Q: What does r²SCAN give for AgPdO(PO$_{4}$) (space group P$\bar{1}$)?
A: The elastic constant (C44) is 39.5 GPa, the elastic constant (C55) is 41.8 GPa, the elastic constant (C66) is 52.2 GPa, the elastic constant (C14) is 7.1 GPa, the elastic constant (C15) is 2.5 GPa and the elastic constant (C16) is -37.8 GPa.

Q: What does HSE give for Mg$_{3}$MnO$_{4}$ (space group I4/mmm)?
A: The calculated band gap is 3.72 eV.

Q: What does HSE give for Rb2CePuSe4 (space group P2/m)?
A: The calculated least direct gap is 2.26 eV.

Q: What does r²SCAN give for Ti$_{3}$Si$_{4}$ (space group Cmcm)?
A: The plasma frequency is 2.82 eV, the rms Fermi velocity is 2.97 ×10⁵ m/s, the resistivity times mean free path is 20.6 ×10⁻¹⁶ Ω m², the lowest plasma frequency is 2.08 eV, the highest plasma frequency is 3.48 eV and the resistivity times mean free path along best axis is 14.2 ×10⁻¹⁶ Ω m².